| Crystal | Symmetry | System | Functional | Remark | Energy of formation [eV] |
|---|---|---|---|---|---|
| C1 Ge1 Si2 | Cm | neutral Ge-on-Si antisite (Ge(Si)) (site 8 of 8), 48-atom cell, from the pure elements | DFT-PBEsol | doubtful: the cell isn't fully relaxed | 0.5 |